Formula	Symmetry	Method	Remark	Enthalpy of mixing ΔH$_{mix}$ from the Ama2 end members LiOH and LiSH [meV atom⁻¹]
H$_4$Li$_4$O$_3$S	Pm	PBEsol+D3(BJ)	doubtful: the cell and its end members may not have kept one structure	30.23